Computed values

When a Zn atom (bonded to 4 O; 3.59 Å from the defect) at an O vacancy (charge +2; the missing O was bonded to 2 In, 1 Ga and 1 Zn; nearest metals Ga at 2.1 Å, In at 2.2 Å, In at 2.7 Å, Zn at 2.9 Å and Ga at 3.1 Å) in a-InGaZnO$_{4}$ (low density, 4.75 g/cc) is calculated with LAK on r2SCAN geometries (remark: such values missed their lab check; a learned potential made the glass; includes a lasting rearrangement of the glass), the quadrupole coupling C_Q of ⁶⁷Zn is -17.8 MHz.